Simulation summary

ZnO (P63mc) with H on 2.08% of the O sites (8.8×10²⁰ cm⁻³) (periodic array of neutral dopants, at the undoped r2SCAN lattice, site symmetry 3m, no spin-orbit coupling) was studied in TASK on r2SCAN geometries (remark: not checked against measurements; another form is close in energy, and other methods may prefer it), where its band velocity relative to the undoped band's (corrected for the array's band folding, at the Fermi surface) equals 0.90, its spectral weight kept by the unfolded band (at the Fermi surface) equals 90 %, its share of the band on H (at the Fermi surface) equals 0.6 % and its share of the band on the replaced atom before doping (at the Fermi surface) equals 1.1 %.